DFT results

| crystal | space group | theory | formation energy of a 5 nm particle, from slabs that a learned potential relaxed and DFT didn't [eV per atom] |
|---|---|---|---|
| cubic Y₃Sb₅O₁₂ | I4̄3m | r²SCAN, with faces that a learned potential relaxed and DFT didn't | -2.284 |